Simulation summary

Crystal & Space group & Theory & Compression modulus [GPa] \\
\hline
Ta4W3 & No. 139 & GGA-PBEsol & 252 \\